Calculated properties

Calculations on polar orthorhombic (Pca21) ZrO2 with Ti on 12.5% of the cation sites ((001) film at +2% biaxial strain, one quasi-random Zr28Ti4O64 cell, uniform polarization reversal with the polar and spacer layers swapping roles) with LDA (remark: not checked against measurements) yield an energy of the polarization-reversed state with respect to the starting state, for a fixed dopant arrangement of -2.2 meV per formula unit and a half of the polarisation reversal 2P_s along the c-axis of 43.3 μC/cm2.
Calculations on CdTe (space group F-43m) doped with 9.0×10²⁰ cm⁻³ In occupying 6.25% of the Cd sublattice (periodic impurity array (q = 0), undoped r2SCAN+rVV10 latt. params., w/o SOC) with HSE06 on r2SCAN geometries (remark: not checked against measurements; its carriers are neither clearly free nor bound) yield a mean energy of the majority-spin In s level in the conduction band (above the valence band edge) of 1.73 eV, a bottom of the majority-spin In s level in the conduction band (above the valence band edge) of 1.61 eV, a top of the majority-spin In s level in the conduction band (above the valence band edge) of 1.78 eV, a filling of the majority-spin In s level in the conduction band of 100 % and a share on In of the majority-spin In s level in the conduction band of 32 %.
Calculations on gaseous Hf(NMe2)3(NSi2H6) (name: tris(dimethylamido)(disilylamido)hafnium) with binary-encounter-Bethe (BEB) theory on Hartree-Fock orbitals with an ωB97M-V threshold (remark: not checked against measurements) yield a rate coefficient for ionization by electron impact (Maxwell–Boltzmann distribution, k_BT_e = 2 eV) of 1e-15 m³/s, a rate coefficient for ionization by electron impact (Maxwell–Boltzmann distribution, k_BT_e = 3 eV) of 7.5e-15 m³/s, a rate coefficient for ionization by electron impact (Maxwell–Boltzmann distribution, k_BT_e = 5 eV) of 4.7e-14 m³/s and a rate coefficient for ionization by electron impact (Maxwell–Boltzmann distribution, k_BT_e = 10 eV) of 2.5e-13 m³/s.
Calculations on the dissociation of Mo(NH3)P(PF3)3* into MoP(PF3)3* and NH3* on Mo/N-terminated β-Mo2N(001) with r2SCAN+rVV10//rev-vdW-DF2 (remark: the same calculation in rev-vdW-DF2 missed its lab check) yield a forward activation barrier from the adsorbed reactant of 0.14 eV.
Calculations on Mg on C's site next to Si on C's site in C (Fd-3m) (charge -1, spin 1/2, about Cs symmetry, nucleus: C with 2 C at 1.44 to 1.45 Å, 1 Mg at 1.80 Å and 1 Si at 1.94 Å, with the most spin) with r2SCAN on HSE06 geometries (remark: in a test radical the isotropic part was over 25% off the all-electron value) yield a ¹³C isotropic hyperfine parameter a_iso of 134 MHz and a b(¹³C) (where A∥ = a + 2b) of 54.8 MHz.
Calculations on the etch step NF3(g) → F (on 1 Zn) + NF2 (on 1 S) (NF3 breaking its N-F bond) on clean ZnS(110) in the B3 (zinc-blende) structure (1.22 nm² slab cell) with RPBE//r2SCAN+rVV10 (remark: not checked against measurements) yield an E_ads before reaction (negative = bound) of 0.22 eV and a ΔE from the separated reactants to the product of 0.30 eV.
Calculations on the reaction Ba* + 2 F* + H(Me2amd)(g) → Ba vacancy + BaF(Me2amd)(g) + HF(g) (Me2amd = N,N'-dimethylacetamidinate) at a top Ba atom (originally bonded to 7 F) on BaF2 (111) (1.48 nm² slab cell) with HSE06-D3(BJ)//r2SCAN+rVV10 (remark: r2SCAN+rVV10 missed its lab check on which materials etch) yield an overall energy of reaction per atom etched of 6.44 eV.
Calculations on manganese replacing gallium paired with an interstitial hydrogen atom in GaN (q = 0, S = 5/2, approximately C_3v symmetry) with HSE06 yield a total spin population on the Ga atoms of 0.10 electrons, a total spin population on the H atoms of 0.11 electrons, a total spin population on the Mn atoms of 4.41 electrons and a total spin population on the N atoms of 0.38 electrons.
Calculations on an ordered monolayer of the sulfonic acid C4H10O3S (R-SO3H → RSO3* + H*, R = butyl, H* on a surface anion) on pristine (100) face of MgO (4.55 molecules per square nanometre, with 2 in the computational cell) with optB88-vdW on rev-vdW-DF2 geometries (remark: not checked against measurements) yield an energy change per molecule on reaction of the gas with the uncoated surface (negative if energy is released) of -2.48 eV.
With r2SCAN, we obtain for an interstitial aluminum atom in TaN (P-62m) (remark: not checked against measurements; may not be converged with the cell's size) a dissolution energy of Al, referenced to bulk Al of 8.16 eV.
Calculations on the gas-phase dissociative ionization e⁻ + LaPhCl2 → LaCl2 + Ph⁺ + 2 e⁻ with ωB97M-V//ωB97X-D3(BJ) (remark: not checked against measurements) yield a 0 K thermochemical limit for the reaction of 11.56 eV.
With r2SCAN with half a core hole, we obtain for an O atom (neighbours In at 2.09 Å (which has 4 O), In at 2.17 Å (6 O), In at 2.19 Å (5 O), In at 2.27 Å (6 O)) in amorphous InGaZnO_x (In/Ga/Zn molar ratio 4/1/1) (pristine, quenched model 7, 1 eV broadening, energies calibrated against the measured ZnO peak) (remark: such values missed their lab check; a learned potential made the glass) an O K-edge absorption onset at a cross section of 0.25 Mb of 531.50 eV, a centre of gravity of the oxygen K-edge X-ray absorption spectrum over 528–548 eV of 538.28 eV, an E_peak (O K-edge XAS, peak 1 of 3) of 534.0 eV, an absorption peak position E_peak at the O K edge (peak 2 of 3) of 536.4 eV and an O K-edge absorption peak energy (3rd of 3 peaks) of 539.6 eV.
Calculations on the band of the antisymmetric Hf-O stretch of O bonded to three Hf (the 3rd highest in wavenumber of 3 such; one mode per cell) at the reacting site after the step O-H* + O-HfCl3* → (O)2HfCl2* + HCl (earlier: HfCl4 binds at O-H and loses Cl as HCl; one surface proton had also moved) on hydroxylated m-HfO2(001) with 7.6 bridging OH/nm² (1.1 nm² per periodic cell) with PBEsol (remark: not checked against measurements; the product may have lower forms; less sure, as it couples to atoms that were held) yield an IR intensity per cell from the dynamic dipole normal to the surface of 0.2 km/mol.
Calculations on a Si atom (bonded to 3 H and N; one of 3 alike) of intact adsorbed trisilylamine on clean anatase TiO2(101) surface (adsorbate coverage of 0.86 per nm²) with r2SCAN+rVV10 (remark: at best metastable, as a reacted form is lower) yield a shortest Si–H bond length of 1.47 Å, a largest bond length d(Si–H) of 1.50 Å, a d(Si–N) of 1.73 Å and a z coordinate relative to the highest non-hydrogen atom of the slab without adsorbate of 2.5 Å.
Calculations on an O vacancy with 2 N in place of 2 O beside it near the interface of amorphous Al2O3 on β-Ga2O3(-201) (distance into β-Ga2O3 from interface 1: 1.1 Å) with TASK (remark: one site in one model; a metastable level in HSE06; involves a charge at which two N have bonded as N2 or its anion; the defect moves or rebonds away from this site; includes a wider rearrangement of the stack; a broken-symmetry spin state; the same calculation in HSE06 missed its lab check) yield a (+3/+2) CTL referenced to the VBM of β-Ga2O3 of 0.24 eV.
Calculations on gold on a lattice site paired with gallium on a lattice site in Si (charge -1, spin 1/2, about Cs symmetry, nucleus: Si with 4 Si at 2.32 to 2.36 Å, 4.69 Å from the atom with the most spin, mean of 2 alike) with r2SCAN on HSE06 geometries yield a Voronoi spin population of the atom of 0.018 electrons.
Calculations on an H at an O vacancy site in amorphous In Ta oxide with In and Ta in the atomic ratio 5:1 (mean value over the sites) with HSE06 + transition-state theory with r2SCAN prefactors (remark: a learned potential made the glass; not checked against measurements; in r2SCAN it would probably ionise first at some sites) yield a log10 of the rate in Hz at 100 °C for the lowest-barrier hop that takes H off a metal and into a hydroxyl, charge +1 of -2.2, a log10 of the rate in Hz at 250 °C for the lowest-barrier hop that takes H off a metal and into a hydroxyl, charge +1 of 2.2 and a log10 of the rate in Hz at 400 °C for the lowest-barrier hop that takes H off a metal and into a hydroxyl, charge +1 of 4.6.
With r2SCAN, we obtain for a Zn atom (bonded to 3 O and 1 H; to 3 O without the defect; 1.73 Å from the defect) at interstitial H (charge -1; as H on metal; nearest metals Zn at 1.7 Å, Zn at 1.7 Å, Ga at 2.5 Å, Ga at 3.1 Å and Ga at 3.3 Å) in non-crystalline Ga-Zn oxide of metal composition Ga:Zn = 2:1 (remark: not checked against measurements; a learned potential made the glass; usually not the lowest form at this charge; includes a lasting rearrangement of the glass; without the cell's charged background, about 0.2 eV higher per unit of positive charge; with the core hole its sign may differ) an initial-state Zn 1s core-level binding energy shift relative to the Zn average in the defect-free film of 0.21 eV and an initial-state contribution to the Zn 1s binding energy shift, referenced to the same atom with no defect present of -0.56 eV.
Calculations on a Co atom (in C5H5Co; bonded to 5 C, and to 4 W of the surface) of the adsorbed product of the step Co(C5H5)(CO)* → Co(C5H5)* + CO* (earlier: CoCp(CO)2 dissociates at its bond to CO) on pristine W(110) (adsorbate coverage of 0.88 per nm²) with PBEsol ΔSCF on r2SCAN+rVV10 geometries (remark: its lab check passed, but had no case like this; its calibration, in a metal, may not carry over; the product may have lower forms; less sure for a transition metal in a compound) yield an EB(Co 2p3/2) (EF = 0, calibrated to one experimental line) of 778.78 eV.
With RPBE//rev-vdW-DF2, we obtain for SiH4 adsorbed on Si-terminated CoSi2(111) precovered with 3.4 (EtCp) per nm² (1.49 nm² cell) (remark: the same calculation in rev-vdW-DF2 missed its lab check on clean surfaces; the layer has a lower arrangement that the search missed) a ΔE_ads (negative for stable adsorption) of 0.16 eV.
With ωB97X-V, we obtain for the transition state of the gas-phase abstraction Ni(tmeda)Cl2 + NH2 → Ni(CH3N(CH2)CH2CH2N(CH3)CH3)Cl2 + NH3 (doublet path; tmeda: tetramethylethylenediamine) (remark: spin-contaminated) a r(C–H) for the bond being broken of 1.23 Å, a MBO of the breaking C–H bond of 0.71, a d(N–H) of the forming bond of 1.50 Å and a MBO(N···H) for the bond being formed of 0.30.
Calculations on the product complex of the gas-phase silylation Ni(CH2CHCH2)Cp + SiHCl3 → Ni(SiCl3)Cp + CH3CHCH2 (spin-zero state) with ωB97X-D3(BJ) yield a H–C distance (bond formed in the reaction) of 1.10 Å and a H-C Mayer bond order (bond formed by the reaction) of 0.96.
With rev-vdW-DF2, we obtain for N(CH3)3 adsorbate on D0₂₃-type ZrAl3(110), Al termination (remark: this method missed its lab check on binding energies) a ΔG_ads (harmonic approximation, 200 °C, 10 Pa) of 0.13 eV, a ΔG_ads (harmonic approximation, 300 °C, 10 Pa) of 0.38 eV and a ΔG_ads (harmonic approximation, 400 °C, 10 Pa) of 0.62 eV.
Calculations on gas-phase ligand exchange between WOF4 and SiH2I2 to form WOF3I and SiH2FI with ωB97M-V//ωB97X-D3(BJ) (remark: not checked against measurements) yield a Δ‡H at 298 K (singlet PES, referenced to separated reactants) of 49.3 kJ/mol.